First-principles data

When interstitial hydrogen in amorphous indium silicon zinc oxide (In:Si:Zn = 3:1:2) (mean across sites) is calculated with HISS (remark: a learned potential made the glass; not checked against measurements; some of its traps are shallow in r2SCAN, and may ionise in a larger cell), the energy as a hydroxyl beside two trapped electrons less that as a hydride (charge -1) is -0.36 eV.